Relaxed structures from a DFT study of Ti on Al's site at the threading screw (c-type) dislocation in AlN (P63mc)

They can include metastable forms and reference structures, such as a clean host or a free molecule. Learned potentials proposed many of the starting structures, and made any amorphous part.

The defect in the dipole's cell (Al335N336Ti, net moment 1 μB), relaxed in r2SCAN:
672
Lattice="17.0646 -18.8737 2.4891 20.2065 18.8737 -2.4891 0 0 9.9566" pbc="T T T"
N 26.644 11.685 -1.418
N 17.378 11.673 -1.341
N 15.839 14.336 -1.346
N 20.459 11.694 -1.213
N 23.552 11.696 -1.238
N 18.908 14.408 -1.122
N 22.005 14.406 -1.062
Al 14.234 9.885 -1.025
Al 26.672 9.885 -0.87
Al 15.804 7.22 -0.822
Al 17.353 9.885 -0.77
Al 15.796 12.548 -0.842
N 20.447 17.113 -0.821
Al 25.117 7.194 -0.732
Al 20.453 9.891 -0.655
Al 23.56 9.893 -0.688
Al 25.117 12.583 -0.679
Al 18.902 7.191 -0.642
Al 22.009 7.193 -0.61
Al 18.897 12.589 -0.637
Al 22.005 12.589 -0.582
Al 17.333 15.281 -0.55
Al 17.35 4.504 -0.547
Al 23.572 4.497 -0.49
Al 20.455 4.498 -0.449
Al 20.447 15.282 -0.41
Al 18.904 1.809 -0.215
Al 22.014 1.805 -0.195
N 31.163 1.889 -0.07
N 4.912 4.507 -0.115
Al 1.794 0.888 0.069
Al 4.893 0.885 0.079
Al 35.947 0.887 0.098
N 7.979 4.613 0.093
Al 14.123 -0.92 0.205
Al 23.53 -0.889 0.154
Al 7.937 0.929 0.245
Al 32.743 0.935 0.192
N 9.334 2.073 0.171
N 32.826 4.528 0.183
Al 26.587 -0.947 0.349
N 9.599 7.201 0.403
Al 15.772 -3.577 0.501
Al 6.452 3.596 0.475
N 11.156 9.883 0.547
N 11.069 -4.497 0.601
Al 25.084 -3.605 0.56
N 11.16 4.5 0.589
N 29.793 -4.516 0.669
Al 29.7 -1.343 0.716
Al 11.063 1.5 0.674
N 29.69 4.513 0.679
Al 12.669 -3.525 0.827
Al 7.978 6.346 0.807
N 12.711 7.199 0.761
Al 26.608 -6.347 0.906
Al 31.311 3.547 0.863
Al 9.447 3.77 0.881
N 28.187 7.202 0.891
N 14.261 9.891 0.876
Al 28.104 -3.756 0.982
N 12.874 1.959 1.042
N 26.633 9.884 1.03
N 7.977 -4.483 1.053
N 31.489 -1.923 1.058
N 14.284 4.551 1.101
N 15.82 7.207 1.079
N 17.364 9.898 1.129
N 15.809 12.595 1.053
Al 11.133 -6.28 1.179
N 9.562 -1.734 1.217
N 26.598 4.517 1.15
Al 11.119 6.3 1.168
N 25.075 7.202 1.163
N 20.451 9.897 1.246
N 23.539 9.903 1.212
N 25.09 12.6 1.224
Al 9.575 -8.986 1.319
Al 29.746 -6.305 1.268
N 4.9 -4.473 1.339
Al 29.787 6.301 1.278
N 18.904 7.182 1.259
N 21.995 7.187 1.292
Al 12.675 8.993 1.318
N 18.905 12.61 1.262
N 21.996 12.607 1.318
N 17.35 15.32 1.342
N 17.348 4.472 1.352
N 23.54 4.481 1.414
Al 9.565 -3.614 1.508
N 6.427 -1.772 1.521
N 28.03 1.829 1.536
N 20.444 4.474 1.452
Al 28.224 8.994 1.471
Al 14.226 11.684 1.466
N 20.447 15.308 1.488
Al 8.017 -6.296 1.55
Al 31.317 -3.652 1.596
N 34.403 -1.737 1.585
N 15.77 1.748 1.588
N 25.016 1.78 1.618
Al 12.705 3.679 1.561
Al 28.188 3.709 1.635
Al 14.238 6.342 1.578
Al 15.789 9.004 1.619
N 3.347 -1.766 1.655
N 18.878 1.769 1.686
N 21.972 1.771 1.707
Al 26.652 6.326 1.654
Al 25.101 8.997 1.725
Al 17.339 11.69 1.736
Al 26.652 11.659 1.665
Al 15.767 14.388 1.705
Al 17.336 6.296 1.818
Al 18.894 8.99 1.8
Al 21.999 8.994 1.839
Al 23.551 11.691 1.839
Al 6.466 -3.606 1.91
Al 15.774 3.606 1.922
Al 20.445 6.295 1.923
Al 23.552 6.302 1.88
Al 20.443 11.692 1.863
N 17.306 -0.929 2.003
N 20.427 -0.924 2.005
N 1.794 0.928 1.969
N 4.898 0.932 1.984
N 35.947 0.939 1.993
Al 25.102 3.615 1.997
Al 18.878 14.391 1.953
Al 21.995 14.385 2.014
Al 3.354 -3.596 2.064
N 14.098 -0.975 2.126
N 23.534 -0.93 2.06
N 7.943 0.942 2.11
N 32.747 1.006 2.11
Al 18.884 3.601 2.089
Al 21.992 3.602 2.113
Al 7.881 -0.884 2.218
N 26.595 -0.944 2.216
Al 32.783 -0.922 2.189
Al 10.671 -0.719 2.2
Al 29.301 0.628 2.156
Al 14.137 0.947 2.194
N 18.865 -14.374 2.317
N 18.875 -3.61 2.273
N 21.988 -3.614 2.3
Al 4.889 -0.908 2.325
Al 35.95 -0.902 2.341
Al 17.315 0.91 2.348
Al 26.461 0.878 2.303
Al 20.431 17.074 2.251
N 15.742 -14.368 2.4
N 20.431 -6.295 2.45
N 15.756 -3.615 2.396
Al 1.793 -0.906 2.356
Al 20.422 0.909 2.392
Al 23.5 0.909 2.402
N 10.973 0.998 2.433
N 6.471 3.621 2.381
N 17.315 -11.684 2.504
N 20.426 -11.679 2.48
N 18.875 -8.988 2.52
N 17.321 -6.296 2.497
N 25.098 -3.626 2.463
N 23.522 -11.649 2.604
N 15.769 -8.996 2.629
N 21.981 -8.98 2.558
N 23.545 -6.306 2.553
N 14.203 -11.666 2.679
N 25.099 -9.002 2.742
N 14.211 -6.333 2.692
N 12.64 -3.677 2.732
Al 15.744 -1.766 2.737
Al 18.87 -1.782 2.681
Al 21.977 -1.787 2.71
N 29.694 -1.076 2.677
Al 3.348 1.783 2.66
Al 34.399 1.78 2.739
N 9.552 3.696 2.74
N 8.024 6.324 2.707
Al 20.417 -15.294 2.843
N 26.647 -6.335 2.805
N 28.18 -3.708 2.848
Al 6.431 1.786 2.767
N 31.292 3.708 2.761
Al 17.312 -15.292 2.853
N 12.645 -8.983 2.882
Al 20.429 -4.48 2.929
Al 25.069 -1.796 2.853
Al 14.205 -15.289 3.008
Al 18.875 -12.597 3.023
N 11.077 -11.667 2.987
Al 17.33 -4.477 2.975
Al 23.53 -4.49 3.025
Al 9.491 1.85 3.043
Al 4.905 4.485 2.96
Al 15.774 -12.592 3.119
Al 21.969 -12.588 3.076
Al 17.334 -9.896 3.14
Al 20.427 -9.888 3.108
Al 18.882 -7.184 3.076
Al 21.976 -7.181 3.109
N 11.085 -6.296 3.08
N 11.161 6.275 3.069
Al 23.514 -9.875 3.228
N 9.535 -8.981 3.217
Al 15.793 -7.201 3.195
N 29.78 -6.295 3.169
Al 14.245 -4.533 3.18
Al 28.157 -1.875 3.198
Al 7.976 4.521 3.225
Al 32.903 4.549 3.224
N 29.757 6.345 3.177
N 12.712 8.969 3.219
Al 14.233 -9.883 3.319
Al 25.07 -7.206 3.292
Al 26.602 -4.534 3.315
Al 12.728 -1.954 3.319
Al 31.419 1.961 3.27
Al 12.675 -12.573 3.362
N 9.423 -3.721 3.378
N 28.194 9.005 3.371
N 14.267 11.67 3.364
Al 26.634 -9.882 3.479
Al 12.682 -7.194 3.476
N 7.956 -6.325 3.45
N 31.307 -3.547 3.493
N 12.674 3.522 3.459
N 28.109 3.879 3.486
N 14.254 6.271 3.472
Al 9.566 7.189 3.474
N 15.813 8.974 3.517
Al 11.127 -9.884 3.619
Al 28.188 -7.195 3.591
N 26.603 6.365 3.557
N 25.078 9.009 3.626
Al 11.125 9.883 3.628
N 17.37 11.678 3.632
N 26.634 11.679 3.566
N 15.839 14.377 3.589
Al 11.102 -4.506 3.666
Al 11.075 4.495 3.687
N 17.354 6.268 3.717
N 18.909 8.975 3.699
N 21.999 8.986 3.741
N 23.546 11.706 3.74
Al 9.568 -7.2 3.836
Al 29.717 -4.509 3.762
N 6.426 -3.573 3.819
N 10.963 -1.374 3.798
N 29.648 1.364 3.764
N 15.792 3.563 3.813
Al 29.809 4.573 3.752
N 20.45 6.273 3.823
N 23.542 6.28 3.783
N 20.456 11.694 3.765
N 25.107 3.576 3.915
Al 12.665 7.188 3.851
N 18.908 14.402 3.856
N 22.006 14.409 3.916
N 3.336 -3.569 3.964
N 18.893 3.573 3.987
N 21.994 3.574 4.013
Al 28.226 7.221 3.957
Al 14.229 9.882 3.955
N 7.902 -0.867 4.065
N 32.778 -0.84 4.097
N 14.129 0.867 4.109
Al 26.663 9.888 4.113
Al 15.792 12.574 4.117
Al 7.965 -4.589 4.168
Al 9.286 -2.052 4.203
Al 31.086 -1.75 4.195
N 4.877 -0.875 4.225
N 35.945 -0.868 4.235
N 26.502 0.819 4.181
N 17.313 0.878 4.241
Ti 27.945 2.071 4.171
Al 14.201 4.487 4.155
Al 15.78 7.19 4.156
Al 17.342 9.883 4.204
N 20.46 17.111 4.153
N 1.787 -0.875 4.255
N 20.427 0.881 4.291
N 23.511 0.878 4.305
Al 12.462 1.766 4.265
Al 26.607 4.647 4.289
Al 18.888 7.189 4.334
Al 25.087 7.239 4.251
Al 20.446 9.891 4.323
Al 23.548 9.907 4.292
Al 18.894 12.585 4.34
Al 25.115 12.589 4.3
Al 4.896 -4.497 4.418
Al 17.318 4.494 4.428
Al 21.996 7.197 4.37
Al 22.001 12.593 4.397
Al 17.338 15.273 4.428
Al 20.439 4.499 4.528
Al 23.549 4.504 4.486
N 15.81 -1.821 4.632
N 18.897 -1.809 4.58
N 22.006 -1.813 4.611
Al 34.339 -1.791 4.615
N 3.379 1.811 4.561
Al 15.71 1.804 4.608
N 34.463 1.838 4.631
Al 20.45 15.282 4.566
N 20.424 -15.26 4.743
Al 3.339 -1.804 4.739
Al 6.428 -1.805 4.657
N 6.517 1.809 4.669
N 17.311 -15.256 4.753
N 20.445 -4.499 4.83
N 25.128 -1.83 4.755
Al 18.863 1.808 4.757
Al 21.971 1.81 4.795
Al 25.05 1.803 4.766
N 14.195 -15.242 4.903
N 18.877 -12.576 4.923
N 17.336 -4.504 4.875
N 23.562 -4.509 4.928
N 9.701 1.854 4.901
N 4.939 4.498 4.863
N 15.764 -12.567 5.019
N 21.986 -12.571 4.977
N 17.332 -9.892 5.04
N 20.436 -9.884 5.009
N 18.887 -7.193 4.976
N 21.995 -7.19 5.01
Al 1.818 0.887 5.048
N 23.542 -9.879 5.127
N 15.792 -7.221 5.093
N 14.27 -4.607 5.075
N 28.285 -1.868 5.069
Al 17.351 -0.881 5.076
Al 20.445 -0.885 5.082
Al 23.553 -0.891 5.139
Al 4.932 0.882 5.069
Al 35.997 0.888 5.07
N 31.594 2.106 5.102
N 8.059 4.512 5.115
N 32.919 4.632 5.12
Al 17.308 -17.088 5.153
N 14.215 -9.867 5.217
N 25.107 -7.211 5.189
N 26.673 -4.536 5.206
N 12.914 -2.068 5.152
Al 14.309 -0.924 5.231
Al 8.127 0.923 5.175
Al 32.966 0.929 5.224
N 12.658 -12.522 5.253
Al 26.713 -0.953 5.307
Al 18.873 -14.394 5.395
N 26.669 -9.893 5.378
N 12.653 -7.193 5.378
Al 18.893 -3.578 5.352
Al 21.994 -3.584 5.379
N 9.612 7.189 5.372
Al 15.774 -14.389 5.479
N 11.099 -9.866 5.519
N 28.234 -7.21 5.49
Al 20.437 -6.278 5.529
Al 15.796 -3.592 5.463
Al 6.477 3.579 5.47
N 11.159 9.875 5.527
Al 17.335 -11.694 5.582
Al 20.427 -11.688 5.558
Al 18.886 -8.985 5.597
Al 21.978 -8.979 5.639
Al 17.345 -6.284 5.571
Al 23.538 -6.287 5.634
N 11.09 -4.494 5.566
Al 25.096 -3.598 5.554
Al 29.926 1.469 5.597
N 11.181 4.496 5.58
Al 23.513 -11.674 5.692
Al 15.801 -8.997 5.709
N 9.539 -7.189 5.737
N 29.804 -4.517 5.655
Al 11.183 -1.496 5.651
N 29.759 4.519 5.65
N 12.708 7.185 5.748
Al 14.243 -11.665 5.753
Al 25.081 -8.994 5.821
Al 14.273 -6.341 5.785
Al 9.581 3.525 5.803
Al 8.019 6.29 5.778
Al 26.638 -6.307 5.88
Al 12.802 -3.765 5.861
Al 28.198 -3.564 5.9
Al 31.468 3.768 5.905
N 28.196 7.212 5.859
N 14.264 9.876 5.854
Al 12.687 -8.981 5.96
N 9.373 -1.954 6.016
N 28.024 1.964 6.016
N 14.272 4.482 6.037
N 26.647 9.904 6.012
N 15.846 12.541 6.018
Al 11.145 -11.652 6.075
Al 11.132 -6.293 6.144
N 7.965 -4.544 6.073
N 15.815 7.184 6.052
N 17.372 9.873 6.104
N 31.333 -1.766 6.165
N 12.687 1.735 6.204
N 26.633 4.554 6.186
Al 11.117 6.28 6.159
N 18.909 7.175 6.236
N 25.087 7.212 6.152
N 20.457 9.892 6.225
N 23.546 9.907 6.193
N 18.917 12.598 6.243
N 25.104 12.611 6.2
Al 9.579 -8.979 6.295
Al 29.74 -6.293 6.26
N 4.898 -4.464 6.318
N 17.351 4.474 6.331
Al 29.792 6.31 6.254
N 22.003 7.183 6.271
Al 12.677 8.982 6.297
N 22.006 12.607 6.297
N 17.379 15.304 6.338
N 20.456 4.471 6.43
N 23.559 4.469 6.386
Al 28.233 9.003 6.449
Al 14.24 11.667 6.434
Al 9.542 -3.674 6.536
Al 31.314 -3.621 6.518
N 34.438 -1.766 6.52
N 15.822 1.775 6.512
Al 12.684 3.616 6.492
Al 14.233 6.297 6.531
N 20.467 15.308 6.465
Al 8.011 -6.333 6.552
N 3.362 -1.762 6.64
N 6.474 -1.742 6.553
Al 28.223 3.678 6.623
Al 15.79 8.986 6.592
Al 26.677 11.692 6.643
N 25.147 1.746 6.658
N 18.903 1.771 6.658
N 22.013 1.769 6.694
Al 26.67 6.351 6.665
Al 25.111 9.01 6.709
Al 17.361 11.657 6.715
Al 15.841 14.29 6.708
Al 17.34 6.294 6.796
Al 18.902 8.98 6.778
Al 22.007 8.992 6.818
Al 20.456 11.686 6.843
Al 23.564 11.697 6.818
Al 6.471 -3.599 6.889
N 1.819 0.93 6.948
Al 15.782 3.61 6.899
Al 20.452 6.291 6.902
Al 23.562 6.297 6.857
Al 18.907 14.379 6.934
Al 3.357 -3.592 7.046
N 17.351 -0.928 6.982
N 20.455 -0.923 6.983
N 23.572 -0.932 7.034
N 4.942 0.934 6.964
N 35.988 0.939 6.974
Al 25.128 3.608 6.986
Al 22.014 14.385 6.993
N 17.333 -17.056 7.051
N 14.304 -0.94 7.097
Al 30.109 -0.822 7.082
N 8.15 0.979 7.095
N 32.946 0.953 7.087
Al 18.895 3.602 7.064
Al 22.009 3.6 7.097
N 26.756 -0.958 7.219
Al 8.106 -0.942 7.163
Al 32.953 -0.882 7.193
Al 11.578 0.716 7.185
Al 14.367 0.887 7.207
Al 20.464 17.074 7.233
N 18.883 -14.373 7.295
N 18.89 -3.61 7.253
N 22.002 -3.613 7.279
Al 1.808 -0.904 7.335
Al 4.926 -0.905 7.308
Al 35.976 -0.903 7.314
Al 17.357 0.912 7.323
Al 26.774 0.937 7.317
N 29.971 0.915 7.283
N 15.773 -14.357 7.378
N 20.44 -6.297 7.429
N 15.779 -3.618 7.369
N 25.117 -3.621 7.449
N 11.273 -1.001 7.416
Al 20.453 0.91 7.37
Al 23.572 0.904 7.381
N 6.493 3.618 7.365
N 17.329 -11.679 7.482
N 20.439 -11.683 7.459
N 18.883 -8.988 7.498
N 21.992 -8.989 7.538
N 17.332 -6.298 7.472
N 23.553 -6.305 7.533
N 23.548 -11.681 7.588
N 15.78 -8.984 7.609
Al 3.374 1.784 7.635
N 14.229 -11.633 7.653
N 25.105 -9.009 7.718
N 14.228 -6.32 7.686
N 12.698 -3.693 7.721
Al 18.899 -1.781 7.663
Al 22.004 -1.784 7.687
Al 6.503 1.769 7.703
N 9.61 3.679 7.708
N 8.037 6.334 7.67
Al 17.333 -15.291 7.833
Al 20.436 -15.295 7.821
N 26.658 -6.349 7.771
N 28.219 -3.705 7.798
Al 15.816 -1.783 7.758
Al 25.125 -1.775 7.798
Al 34.449 1.788 7.758
N 31.337 3.675 7.758
N 12.651 -8.972 7.861
Al 20.441 -4.481 7.908
Al 4.916 4.478 7.942
Al 14.24 -15.273 7.972
Al 18.885 -12.596 8.002
N 11.097 -11.65 7.979
N 11.091 -6.271 8.045
Al 17.344 -4.482 7.951
Al 23.542 -4.485 8.007
Al 12.757 -1.849 8.027
Al 31.357 1.811 8.02
Al 15.787 -12.582 8.095
Al 21.982 -12.598 8.058
Al 17.341 -9.892 8.12
Al 20.433 -9.892 8.087
Al 18.889 -7.185 8.055
Al 21.983 -7.185 8.088
N 11.165 6.296 8.06
Al 23.526 -9.893 8.204
N 9.542 -8.962 8.197
Al 15.804 -7.194 8.182
N 29.784 -6.31 8.16
Al 14.274 -4.518 8.207
Al 8.004 4.534 8.154
Al 32.911 4.512 8.248
N 29.738 6.265 8.154
N 12.715 8.98 8.196
Al 14.245 -9.863 8.3
Al 25.077 -7.212 8.264
Al 26.625 -4.55 8.254
Al 9.52 1.957 8.294
N 28.198 8.979 8.349
N 14.273 11.667 8.335
Al 12.718 -12.519 8.353
N 7.997 -6.267 8.447
N 31.448 -3.729 8.398
N 9.576 -3.52 8.433
Al 28.154 -1.983 8.391
N 12.827 3.722 8.362
N 14.294 6.326 8.432
Al 26.637 -9.895 8.455
Al 12.686 -7.182 8.451
N 28.217 3.458 8.535
Al 9.568 7.193 8.458
N 15.825 8.991 8.493
Al 11.131 -9.869 8.603
Al 28.191 -7.203 8.574
Al 11.147 4.509 8.646
N 26.653 6.272 8.556
N 25.097 8.984 8.605
Al 11.124 9.879 8.605
Al 11.174 -4.491 8.664
Al 29.776 -4.512 8.723
N 29.893 -1.4 8.741
Al 29.816 4.467 8.741
N 17.367 6.277 8.699
N 18.917 8.975 8.679
N 22.006 8.982 8.718
Al 9.586 -7.181 8.828
N 6.458 -3.558 8.78
N 11.286 1.373 8.78
N 15.824 3.576 8.809
N 20.461 6.272 8.802
N 23.553 6.27 8.756
Al 12.682 7.203 8.817
N 3.358 -3.567 8.944
N 25.105 3.56 8.874
N 32.952 -0.857 9.05
N 18.914 3.573 8.964
N 22.01 3.573 8.995
Al 28.238 7.19 8.951
Al 8.047 -4.481 9.127
N 8.116 -0.863 9.077
N 14.348 0.868 9.053
Al 31.555 -2.042 9.194
Al 9.78 -1.762 9.234
N 1.815 -0.875 9.234
N 4.933 -0.873 9.201
N 35.991 -0.869 9.213
N 17.372 0.878 9.222
N 26.755 0.861 9.237
Al 12.962 2.054 9.187
Al 26.694 4.481 9.223
Al 14.283 4.593 9.154
N 20.46 0.88 9.268
N 23.572 0.871 9.27
Al 4.928 -4.486 9.393
N 3.348 1.813 9.534
Al 6.533 -1.798 9.573
N 18.873 -1.807 9.563
N 21.988 -1.812 9.587
Al 34.431 -1.796 9.642
Al 28.376 1.742 9.567
N 6.438 1.825 9.599
Al 15.819 1.81 9.649
N 17.323 -15.255 9.733
N 20.437 -15.26 9.72
Al 3.377 -1.801 9.709
N 15.735 -1.806 9.659
N 25.079 -1.83 9.693
Al 25.152 1.801 9.676
N 34.362 1.819 9.661
N 20.432 -4.497 9.808
N 14.213 -15.245 9.876
N 18.879 -12.573 9.902
N 17.311 -4.496 9.853
N 23.546 -4.512 9.906
N 12.554 -1.854 9.884
N 15.765 -12.564 9.996
N 21.989 -12.577 9.957
N 17.323 -9.883 10.02
N 20.432 -9.884 9.987
N 18.876 -7.189 9.956
N 21.986 -7.192 9.987
Al 17.33 -17.087 10.135
N 23.537 -9.885 10.101
N 15.766 -7.193 10.079
N 14.192 -4.512 10.098
Al 17.316 -0.879 10.065
Al 20.431 -0.885 10.06
N 14.208 -9.869 10.199
N 25.088 -7.232 10.163
N 26.621 -4.61 10.152
N 27.997 -2.067 10.227
N 12.663 -12.548 10.251
N 12.637 -7.191 10.349
Al 18.878 -3.577 10.33
Al 18.88 -14.393 10.373
N 26.666 -9.893 10.357
Al 21.983 -3.583 10.357
Al 15.779 -14.385 10.454
Al 20.428 -11.689 10.536
N 11.09 -9.886 10.5
N 28.224 -7.214 10.476
Al 20.43 -6.277 10.506
Al 17.333 -11.689 10.56
Al 18.881 -8.982 10.576
Al 21.975 -8.98 10.614
Al 17.332 -6.276 10.554
Al 23.529 -6.291 10.608
Al 14.241 -11.67 10.74
Al 23.518 -11.677 10.662
Al 15.788 -8.983 10.689
N 9.542 -7.189 10.724
Al 25.072 -9.005 10.798
Al 14.23 -6.291 10.758
Al 12.678 -8.982 10.939
Al 11.127 -11.685 11.047
N 17.297 -17.059 12.036
